DFT results

Q: What does harmonic transition-state theory on optB88-vdW//rev-vdW-DF2 give for adsorbed SiI₃OH splitting into adsorbed SiI₃ and OH on tetragonal MoSi₂(110) with Mo/Si termination (remark: the same calculation in rev-vdW-DF2 missed its lab check on barriers)?
A: The decadic logarithm of the forward rate coefficient in s⁻¹ at 200 °C is -0.2, the decadic logarithm of the forward rate coefficient in s⁻¹ at 300 °C is 2.1, the decadic logarithm of the forward rate coefficient in s⁻¹ at 400 °C is 3.7, the log10 of the reverse rate coefficient in s⁻¹ per surface site at 300 °C, for unit coverages of the reacting species is 3.1 and the base-10 logarithm of the reactive sticking coefficient at 300 °C is 0.0.

Q: What does optB88-vdW//rev-vdW-DF2 give for the reaction Al(C₂H₅)₂* + RuCl₄* → Al(C₂H₅)₂Cl* + RuCl₃* on the Al/Ru-terminated RuAl(110) surface (remark: the same calculation in rev-vdW-DF2 missed its lab check)?
A: The ΔE‡ from the separately adsorbed reactants is 0.55 eV.

Task: estimate the rev-vdW-DF2 result for Cl abstraction by adsorbed Al(CH₃CH(CH₂)CH₃)2 from CuCl* to form Al(CH₃CH(CH₂)CH₃)2Cl* and Cu* over θ phase CuAl₂(101) terminated by Al and Cu (remark: the saddle is only one stage's, and another may be higher; DFT didn't follow the whole path).
Answer: Cu-Cl separation at the saddle point for the dissociating bond 2.92 Å, aluminum-chlorine distance in the activated complex (bond being formed) 2.54 Å, magnitude of the imaginary frequency at the transition state in the rigid-slab approximation 26 cm-1, transition-state net Bader charge of the adsorbate -1.15 e and ΔZPE‡ (forward) 0.01 eV

Task: estimate the r²SCAN+rVV10 result for a free-standing (111) film of 10 cation layers cut from polar orthorhombic (Pca21) HfO2 (polar axis c, with 4 H2O taken up on each face and 1 × (H⁺ taken off on the positive face and H⁺ added on the negative face) per 45 Å² cell) (remark: the same calculation in HSE06 missed its lab check; some molecules are loosely bound and turn easily; sensitive to the arrangement of H; the k-mesh can miss a band edge).
Answer: E_vac − E_VBM(bulk) at the positive polar surface 6.40 eV and ionization energy (IE) from the bulk VBM at the face with negative polarization charge 5.07 eV

Task: estimate the r²SCAN+rVV10 result for initially bare Rh(111), after adsorbing 5.4 Br per nm² (0.75 nm² cell) (remark: from a provisional projection; r2SCAN+rVV10's magnetism here may be an artefact).
Answer: ⟨ICOHP⟩ of intact Rh–Rh back bonds, before modification, surface Rh sites taking up 1 added Br -1.27 eV and mean ICOHP of remaining rhodium–rhodium back bonds after the modification at surface Rh attached to 1 added Br -1.21 eV

Q: What does optB86b-vdW on r²SCAN geometries give for vacancy-mediated Bi diffusion in Al1 C1 Ti2 (P6₃/mmc, no. 194) (substitutional on the Al site, paired with V_Al) (remark: the same calculation in r2SCAN missed its lab check; diffusion in real samples may be far faster)?
A: The Ea for diffusion, equilibrium cv, vs. bulk Al is 3.57 eV.

Task: estimate the r²SCAN on r²SCAN+rVV10 geometries result for an O atom (in C4H10AlO; bonded to C and Al, and to Al of the surface) of the adsorbed product of the step AlMe2(OiPr) → AlMe(OiPr)* + Me* on clean Al(111) (coverage = 0.91/nm2) (remark: the product may have lower forms).
Answer: net Bader charge of the oxygen atom in the ground state -1.50 e, Bader charge of O with the core hole (hole charge included) -0.90 e and number of electrons gained by the adsorbate on core-hole formation from Bader analysis, which overestimates the charge transfer 1.00

Q: What does r²SCAN with HSE06 band edges give for the Ge_As defect in ordered Ga₀.₈₇₅Al₀.₁₂₅As (F-43m, no. 216) (ordered alloy, 16e site, 4 Ga neighbours at a mean 2.46 Å) (remark: this method missed its lab check)?
A: The upper limit of the stable charge-state range is 0.00 e and the lowest stable charge state is -1 e.

Q: What does ωB97M-V/C-PCM//B3LYP-D4 give for Zr–O bond cleavage in Zr(OH)₃-OZr(OH)₃ (a cluster model of ZrO₂) by H₃PO₄ in aqueous solution (1 additional explicit water molecule(s), 1 M etchant, pathway starting with coordination of the new group to the metal) (remark: this method missed its lab check; the metal has fewer neighbors than in many solids, so may react far more easily than its film; the metal may hold too few waters; ωB97M-V's barriers on metals are below measured ones; forms with a further bridge, which can be much lower, were left out)?
A: The maximum Gibbs energy rise from the reactants or any on- or off-path minimum to a later transition state at 25 °C is 91.5 kJ/mol and the common logarithm of the transition-state theory (TST) rate per bond per second in 1 molar etchant at 25 °C is -3.2.

Q: What does HSE06 ΔSCF on r²SCAN+rVV10 geometries give for a C atom (in C6H16NSi; bonded to 3 H and C; one of 4 alike) of reacted SiH3(NiPr2) (split into C6H16ClNSi (with Cl from the slab, with no bond to the surface) and H (on Ge)) on Cl-terminated Si₀.₅Ge₀.₅(100)-(2×1) (one Cl per dimer atom) (coverage = 0.82/nm2) (remark: its lab check passed, but had no case like this; one random arrangement of the alloy; other products may be lower)?
A: The C 1s core-level binding energy (CLBE, from the surface's pre-adsorption vacuum level, aligned to one measured peak) is 289.64 eV.

Q: What does optB88-vdW//rev-vdW-DF2 give for the reaction Mo(CH2CHCH2)Cp(CO)2* → MoCp(CO)2* + CH2CHCH2* on Mo(321) precovered with 10.8 NH per nm² (1.67 nm² cell) (remark: the same calculation in rev-vdW-DF2 missed its lab check on clean surfaces' barriers; an adsorbed state may be short-lived; it may split as it lands; only an estimate, as no saddle converged)?
A: The transition-state energy relative to the adsorbed reactant is 1.25 eV.

Task: estimate the r²SCAN result for an O atom (bonded to 1 In and 2 Ga; 2.38 Å from the defect) at an O vacancy (charge +2; the missing O was bonded to 3 Ga; nearest metals Ga at 1.9 Å, Ga at 2.1 Å, Ga at 2.4 Å, Ga at 3.1 Å and In at 3.3 Å) in amorphous indium-gallium oxide (1:2 In:Ga) (remark: not checked against measurements; a learned potential made the glass; without the cell's charged background, about 0.2 eV higher per unit of positive charge; with the core hole its sign may differ).
Answer: initial-state O 1s binding energy relative to the average for oxygen in the defect-free film -0.48 eV and initial-state O 1s core-level shift (CLS) from the same atom's binding energy in the pristine structure 0.18 eV

Q: What does RPBE ΔSCF on r²SCAN+rVV10 geometries give for an N atom (bonded to 2 C and Si) of intact adsorbed SiH2(NEt2)2 on pristine (010) facet of Pnma NiSi (smallest lattice constant b) (coverage = 0.44/nm2) (remark: its lab check passed, but had no case like this; the thin slab distorts; the surface is metastable, as it has a lower form)?
A: The EB(N 1s) (EF = 0, calibrated to one experimental line) is 398.71 eV.

Task: estimate the DD-RSH-CAM result for the Nb_Ga defect in ordered Ga₀.₇₅Al₀.₂₅P (P-43m, no. 215) (ordered phase of the alloy) (remark: less sure for a partly filled d or f shell).
Answer: (0/+1) CTL above the VBM 0.74 eV and donor ionization energy (0/+1) 1.64 eV

Task: estimate the rev-vdW-DF2 result for NiI₂ adsorbed on the Al-terminated Ni₂Al₃(10-11) surface.
Answer: nearest surface Al distance from adsorbate Ni 2.37 Å, nearest surface Al distance from adsorbate I 2.73 Å and maximum Ni–I bond distance in the adsorbate 2.62 Å

Q: What does r²SCAN ΔSCF give for an O atom (of a hydroxyl; neighbours Zn at 1.94 Å (which has 4 O), Zn at 1.95 Å (3 O); H at 0.976 Å; 0.98 Å from the defect) at interstitial H (charge -1; as a hydroxyl; nearest metals Zn at 2.5 Å, Zn at 2.6 Å, Ga at 2.6 Å, Zn at 2.7 Å and Zn at 3.0 Å) in a-InGaZnO (In:Ga:Zn = 5:1:6) (remark: a learned potential made the glass; it may ionize in a larger cell; metals trap two of the electrons, and in HSE06 such forms are almost never as stable as charge +1; includes a lasting rearrangement of the glass; without the cell's charged background, about 0.2 eV higher per unit of positive charge)?
A: The O 1s core-level shift (CLS) from the mean O binding energy in the pristine film is 0.51 eV.

Task: estimate the GGA-PBEsol result for the band of the N-H stretch of hydrogen-bonded NH2 bonded to Hf and Si (the higher in wavenumber of 2 such; one mode per cell) at the reacting site before the step N-HfCl2(NH2)* + NH3 → N-HfCl(NH2)2* + HCl (earlier: HfCl4 binds at N-H and loses Cl as HCl, then NH3 replaces the grafted group's Cl with NH2, releasing HCl) on (0001) surface of β-Si₃N₄ bearing 6.0 NH₂ and 6.0 NH per square nanometer (1.5 nm² surface cell) (remark: such values missed their lab check in r2SCAN+rVV10).
Answer: ν̃_harm 3230 cm-1

Task: estimate the optB86b-vdW on r²SCAN geometries result for dissolved Ge in NbSi2 (P6222) (rich limits set by the pure elements or spontaneous vacancies, ignoring other compounds) (remark: the same calculation in r2SCAN missed its lab check).
Answer: Q (V_Si mechanism, equilibrium, Nb-rich, from the most stable site) 2.28 eV and Q (V_Si mechanism, equilibrium, Si-rich, from the most stable site) 3.08 eV

Q: What does r²SCAN on r²SCAN+rVV10 geometries give for an F atom (in ClF, which has no bond to the surface; bonded to Cl) of reacted ClF3 (split into ClF2 (with no bond to the surface) and F (on H)) on AlN(0001), with NH2 on three in four of the top Al atoms and NH3 on the rest (coverage 1.00 per nm²) (remark: the slab has an unscreened polarization field; other products may be lower)?
A: The net Bader charge of the fluorine atom in the ground state is -0.50 e.

Task: estimate the ωB97X-D3(BJ) result for gaseous Ti(NMe2)3(O2CH)⁻ (doublet, anion of: tris(dimethylamido)(formato)titanium).
Answer: q_Hirshfeld(Ti) 0.43 e, Hirshfeld group charge per coordinated dimethylamide -0.34 e, total Hirshfeld charge on the formato ligand -0.40 e, Hirshfeld ρs(Ti) 0.90, Hirshfeld spin population per dimethylamido ligand 0.04 and Hirshfeld spin population on the formato ligand 0.03

Task: estimate the HSE result for a near-interface H interstitial at SiO₂ on GaN(1-100) (distance to interface 1 = 3.3 Å, in a-SiO₂, CN(O) = 1 at q = +1, CN(Si) = 1 at q = -1) (remark: one site in one model; its depth differs with its charge).
Answer: total spin magnetisation in charge state +1 0.00 Bohr magnetons, minimum bond length at the H atom (H–O bond), charge state +1 0.976 Å and net atomic charge on the H atom from IAO population analysis, charge state +1 0.43 e

Q: What does RPBE on r²SCAN geometries give for vacancy-mediated Be diffusion in Al3 Ru2 (I4/mmm, no. 139) (Ru sublattice, paired with V_Ru, rich limits at the elemental references or the onset of spontaneous vacancy formation, other compounds not considered) (remark: the same calculation in r2SCAN missed its lab check; diffusion in real samples may be far faster)?
A: The diffusion activation energy at the equilibrium vacancy concentration under Ru-rich conditions is 4.83 eV and the diffusion activation energy at the equilibrium vacancy concentration under Al-rich conditions is 3.15 eV.

Q: What does PBEsol on r²SCAN geometries give for K migration by the vacancy mechanism in ScAl (Pm-3m) (on Sc's site, paired with a vacancy of Sc) (remark: the same calculation in r2SCAN missed its lab check; the whole cell distorts, so it may depend on the cell's size; may not be converged with the cell's size; an upper bound)?
A: The Q at fixed vacancy concentration is 1.76 eV.

Task: estimate the rev-vdW-DF2//r²SCAN+rVV10 result for EtSH adsorbed on fluorinated bixbyite Y2O3(111), with 9.3 F per nm² (molecular adsorption, coverage 0.52 nm⁻²) (remark: not checked against measurements; one of several forms of this termination).
Answer: E_ads (negative for stable adsorption) -0.64 eV